Computed values

According to r2SCAN shifted to the HSE06 gap, alpha-magnesium pyrovanadate has a long-wavelength refractive index of 2.00, an optical dielectric constant of 3.99, a refractive index at a wavelength of 589 nm of 2.05, a birefringence in the long-wavelength limit of 0.069, an optical anisotropy Δn (589 nm) of 0.078 and an Abbe number of 25.

At the r2SCAN level, SnSc₃ (space group P6₃/mmc) shows a 3d-projected electron count per Sc site in the occupied bands of 1.9, an occupied Sc 3d band centre relative to EF of -1.42 eV, a 5s-projected electron count per Sn site in the occupied bands of 1.4, an occupied Sn 5s band centre relative to EF of -8.10 eV, a 5p-projected electron count per Sn site in the occupied bands of 3.5 and an occupied Sn 5p band centre relative to EF of -2.81 eV.

At the r2SCAN level, Cr3B4 (space group Immm) shows a fractional change in magnetic moment per fractional change in volume of 3.23 and a bulk modulus B of 214 GPa.

According to r2SCAN, ZnTiY₂As₂O₂ (space group P-4m2) has a stiffness matrix element C11 of 181 GPa, a stiffness matrix element C12 of 58.2 GPa, a stiffness matrix element C13 of 50.6 GPa, a stiffness matrix element C33 of 118 GPa, a stiffness matrix element C44 of 32.4 GPa and a stiffness matrix element C66 of 72.9 GPa.

At the r2SCAN+rVV10 level, NpSm₃Tl₃S₈ (space group R-3m) shows a density-of-states mass of conduction electrons of 5.2 m_e, a NC (300 K) of 3e+20 cm^-3, a ΔE to next CB (same spin) of 0.03 eV, a valence-band hole effective mass of 0.42 m_e, a m*_DOS,h of 0.45 m_e and an effective density of states at the valence band edge at 300 K of 7.7e+18 cm^-3.

According to r2SCAN+rVV10, C12H13NO4 (space group P-1) has a bulk modulus divided by modulus of rigidity of 2.67, a longitudinal sound velocity vL of 3.54 km/s, a transverse elastic wave velocity vt of 1.77 km/s, a mean acoustic wave velocity of 1.99 km/s, a characteristic Debye temperature Θ of 285 K and a κ_min of 0.91 W/mK.

At the r2SCAN level, InRu₃Zr₂ (space group P4/mmm) shows an interband contribution to ε2 at 3 eV of 23 and an interband contribution to ε2 at 5 eV of 13.

At the r2SCAN+SOC level, cesium cyanate (space group Ima2) shows an electronic band gap at the r2SCAN+SOC level of 5.06 eV.

At the r2SCAN level, Fe₂Mg₃Y₄ (space group P2/m) shows a resistivity–mean free path product along the worst axis of 27.8 ×10⁻¹⁶ Ω m² and a transport spin polarization of 36 %.

According to r2SCAN+rVV10, InBa₃Se₄Cl (space group I4/mcm) has a computed electronic band gap of 2.8 eV.

At the r2SCAN+rVV10 level, TaF5 (space group Pnma) shows an electron effective mass along the a axis of 2.3 m_e and an electron effective mass along the c axis of 6.4 m_e.

According to r2SCAN, Ga₂Ta₅Si (space group I4/mcm) has a bandgap calculated with spin–orbit coupling (SOC) of 0.00 eV.